rev-vdW-DF2 predicts that a parallel bilayer of boron phosphide on WS2 in AbA Ca stacking (sites lettered from the bottom, anions in capitals, strained to a common lattice) (remark: not checked against measurements) has a VBM relative to the vacuum level above of -5.289 eV and an EC − E_vac,top of -4.358 eV.
rev-vdW-DF2 with spin-orbit coupling predicts that a 4-layer stack of InSe in AbbA CaaC AccA CaaC stacking (stacking notation starts at the bottom, capitals mark anions) (remark: not checked against measurements) has a valence band edge position EV relative to E_vac above the slab (at 0.17 of the path from Γ to M) of -5.626 eV, a fraction of the VBM state localized on layer 1 from the bottom of 18 %, a fraction of the VBM state localized on layer 2 from the bottom of 36 %, a fraction of the VBM state localized on layer 3 from the bottom of 32 %, a fraction of the VBM state localized on layer 4 from the bottom of 14 % and an EC(Γ) − E_vac,top of -5.019 eV.
optB86b-vdW gives a 5-layer stack of MoS2 in AbA CaC AcA CaC AcA stacking (stacking notation starts at the bottom, capitals mark anions) (remark: not checked against measurements) a VBM relative to the vacuum level above of -5.516 eV and an EC − E_vac,top of -4.544 eV.
r²SCAN+rVV10 predicts that a Janus S–W–Te monolayer (H-WSTe) placed S face down on single-layer WSe2 with the AbA CbC stacking pattern (stacking order: bottom → top, anions: uppercase, in-plane lattices: strained to match) (remark: not checked against measurements) has a valence band edge Ev at the zone centre relative to the vacuum above the top surface of -3.799 eV, a fraction of the VBM state localized on layer 1 from the bottom of 60 %, a fraction of the VBM state localized on layer 2 from the bottom of 40 %, a CBM energy at 0.56 of the distance from Γ to K, referenced to the top-surface vacuum level of -3.050 eV, a CBM weight on layer 1 from the bottom of 3 % and a CBM weight on layer 2 from the bottom of 97 %.
optB86b-vdW gives an antiparallel bilayer of HfSe2 in AbC AcB stacking (under a vertical pressure of 8 GPa, sites lettered from the bottom, anions in capitals) (remark: not checked against measurements) a VBM relative to the vacuum level above of -5.553 eV and an EC − E_vac,top of -5.115 eV.
rev-vdW-DF2 gives 1L-WSe2/1L-MoSe2/1L-WSe2 (AbA CaC AcA from the bottom) (stacking order: bottom → top, anions: uppercase, in-plane lattices: strained to match) (remark: not checked against measurements) a VBM relative to the vacuum level above of -5.184 eV and an EC − E_vac,top of -4.116 eV.
rev-vdW-DF2 with spin-orbit coupling gives a 5-layer stack of WS2 in AbA CaC BcB CbC BaB stacking (stacking notation starts at the bottom, capitals mark anions) (remark: not checked against measurements) a valence band edge Ev at the zone centre relative to the vacuum above the top surface of -5.382 eV, a fraction of the VBM state localized on layer 1 from the bottom of 14 %, a fraction of the VBM state localized on layer 2 from the bottom of 40 %, a fraction of the VBM state localized on layer 3 from the bottom of 29 %, a fraction of the VBM state localized on layer 4 from the bottom of 14 % and a fraction of the VBM state localized on layer 5 from the bottom of 3 %.
r²SCAN+rVV10 gives a stack of α-In2Se3 (fourfold side up), α-In2Se3 (fourfold side down) and α-In2Se3 (fourfold side down) (bottom to top) in AcBbA BcCaB CaAbC stacking (stacking notation starts at the bottom, capitals mark anions) (remark: not checked against measurements; rough, as the gap is nearly or fully closed) a valence band edge position EV relative to E_vac above the slab (at 0.30 of the path from Γ to M) of -6.706 eV, a fraction of the VBM state localized on layer 1 from the bottom of 0.00 %, a fraction of the VBM state localized on layer 2 from the bottom of 0.00 %, a fraction of the VBM state localized on layer 3 from the bottom of 100 %, an EC(Γ) − E_vac,top of -6.691 eV and a CBM weight on layer 1 from the bottom of 41 %.
rev-vdW-DF2 gives monolayer MoSe2 on a polar monolayer of CuBiP2Se6 (2×2 on 1×1 cells, the polar layer strained to fit, the polar layer's dipole away from MoSe2, which lies on its side without the Cu) (remark: not checked against measurements) a VBM relative to the vacuum level above of -5.534 eV and an EC − E_vac,top of -4.826 eV.
rev-vdW-DF2 gives a 3-layer stack of MoSi2N4 in AbBcBbA BcCaCcB CaAbAaC stacking (stacking notation starts at the bottom, capitals mark anions) (remark: not checked against measurements) a VBM relative to the vacuum level above of -5.295 eV and an EC − E_vac,top of -3.831 eV.
rev-vdW-DF2 predicts that a bilayer of H-MoSTe (S-Mo-Te from the bottom) on WSe2 in AbA BaB stacking (sites lettered from the bottom, anions in capitals, strained to a common lattice) (remark: not checked against measurements) has a VBM relative to the vacuum level above of -3.888 eV and an EC − E_vac,top of -3.526 eV.
rev-vdW-DF2 with spin-orbit coupling gives a 180°-twisted ZrSe2 bilayer with AbC AcB stacking (strain: +2% biaxial, stacking order: bottom → top, anions: uppercase) (remark: not checked against measurements) a valence band edge Ev at the zone centre relative to the vacuum above the top surface of -5.684 eV, a fraction of the VBM state localized on layer 1 from the bottom of 75 %, a fraction of the VBM state localized on layer 2 from the bottom of 25 %, a CBM at M vs. vacuum (top surface) of -5.278 eV, a CBM weight on layer 1 from the bottom of 4 % and a CBM weight on layer 2 from the bottom of 96 %.
DFT-LDA predicts that a vdW heterobilayer (top layer SnS2, bottom layer HfS2, 0° twist, AbC BcA stacking) (stacking order: bottom → top, anions: uppercase, in-plane lattices: strained to match) (remark: not checked against measurements) has a VBM relative to the vacuum level above of -6.541 eV and an EC − E_vac,top of -5.592 eV.
optB86b-vdW predicts that monolayer BN on a polar monolayer of α-In2Se3-type In2Te3 (√3×√3 on 1×1 cells, rotated by 30°, the polar layer strained to fit, the polar layer's dipole away from BN, which lies on its sixfold side) (remark: not checked against measurements) has a VBM relative to the vacuum level above of -5.376 eV and an EC − E_vac,top of -4.734 eV.
optB86b-vdW predicts that 1L-WS2 on polar 1L-CuInP2S6 (WS2 (2×2) on the copper side of the polar monolayer (1×1), the latter strained to match and polarized toward the interface) (remark: not checked against measurements) has a VBM relative to the vacuum level above of -5.892 eV and an EC − E_vac,top of -4.779 eV.
DFT (PBEsol) predicts that the NbOI2-type NbOCl2 monolayer (at -2% strain along the halogen-bridged axis with the other axis held, relaxed from a polar start) (remark: not checked against measurements) has a VBM relative to the vacuum level above of -5.865 eV and an EC − E_vac,top of -5.140 eV.
r²SCAN+rVV10 gives a 5-layer stack of WSe2 in AbA BcB CbC AcA CaC stacking (stacking notation starts at the bottom, capitals mark anions) (remark: not checked against measurements) a valence band edge Ev at the zone centre relative to the vacuum above the top surface of -5.034 eV, a fraction of the VBM state localized on layer 1 from the bottom of 6 %, a fraction of the VBM state localized on layer 2 from the bottom of 32 %, a fraction of the VBM state localized on layer 3 from the bottom of 40 %, a fraction of the VBM state localized on layer 4 from the bottom of 19 % and a fraction of the VBM state localized on layer 5 from the bottom of 3 %.
rev-vdW-DF2 predicts that an antiparallel bilayer of SnS2 on ZrS2 in AbC BaC stacking (sites lettered from the bottom, anions in capitals, strained to a common lattice) (remark: not checked against measurements) has a VBM relative to the vacuum level above of -6.660 eV and an EC − E_vac,top of -5.614 eV.
r²SCAN+rVV10 gives a parallel bilayer of boron phosphide on MoS2 in AbA Ca stacking (stacking order: bottom → top, anions: uppercase, in-plane lattices: strained to match) (remark: not checked against measurements) an absolute K-point VBM position (referenced to the vacuum above) of -5.314 eV, a fraction of the VBM state localized on layer 1 from the bottom of 5 %, a fraction of the VBM state localized on layer 2 from the bottom of 95 %, a conduction band minimum at K relative to the top vacuum level of -4.285 eV, a CBM weight on layer 1 from the bottom of 100 % and a CBM weight on layer 2 from the bottom of 0.00 %.
HSE06 on r²SCAN+rVV10 geometries predicts that 2L BN (parallel, Ab/Bc) (compressive normal stress of 1 GPa across the layers, letters run bottom to top, capital letters denote anions) (remark: not checked against measurements) has an absolute K-point VBM position (referenced to the vacuum above) of -6.496 eV, a fraction of the VBM state localized on layer 1 from the bottom of 100 % and a fraction of the VBM state localized on layer 2 from the bottom of 0.00 %.
HSE06 on r²SCAN+rVV10 geometries gives a 4-layer stack of MoSe2 in AbA BcB CbC BcB stacking (sites lettered from the bottom, anions in capitals) (remark: not checked against measurements) a valence band edge Ev at the zone centre relative to the vacuum above the top surface of -5.457 eV, a fraction of the VBM state localized on layer 1 from the bottom of 9 %, a fraction of the VBM state localized on layer 2 from the bottom of 40 %, a fraction of the VBM state localized on layer 3 from the bottom of 41 %, a fraction of the VBM state localized on layer 4 from the bottom of 10 % and a CBM energy at 0.56 of the distance from Γ to K, referenced to the top-surface vacuum level of -3.920 eV.
HSE06 on r²SCAN+rVV10 geometries predicts that a parallel bilayer of GaS on H-MoTe2 in AbA CaaC stacking (stacking order: bottom → top, anions: uppercase, in-plane lattices: strained to match) (remark: not checked against measurements) has an absolute K-point VBM position (referenced to the vacuum above) of -5.174 eV, a fraction of the VBM state localized on layer 1 from the bottom of 100 %, a fraction of the VBM state localized on layer 2 from the bottom of 0.00 %, a conduction band minimum at K relative to the top vacuum level of -3.724 eV, a CBM weight on layer 1 from the bottom of 100 % and a CBM weight on layer 2 from the bottom of 0.00 %.
HSE06 on r²SCAN+rVV10 geometries predicts that an SnS-type monolayer of SnS (at -2% strain along the armchair axis with the other axis held, relaxed from a polar start) (remark: not checked against measurements) has a valence band edge Ev at the zone centre relative to the vacuum above the top surface of -5.032 eV and a CBM energy at 0.80 of the distance from Γ to Y, referenced to the top-surface vacuum level of -2.844 eV.
r²SCAN+rVV10 gives the ML InSe/ML Ga2Te3 vdW heterostructure (Ga2Te3 in the polar α-In2Se3 phase) (InSe (1×1) on the four-coordinate face of the polar monolayer (1×1), the latter strained to match and polarized toward the interface) (remark: not checked against measurements; rough, as the gap is nearly or fully closed) a valence band edge position EV relative to E_vac above the slab (at 0.26 of the path from Γ to M) of -4.318 eV, a fraction of the VBM state localized on layer 1 from the bottom of 100 %, a fraction of the VBM state localized on layer 2 from the bottom of 0.00 %, an EC(Γ) − E_vac,top of -4.197 eV, a CBM weight on layer 1 from the bottom of 13 % and a CBM weight on layer 2 from the bottom of 87 %.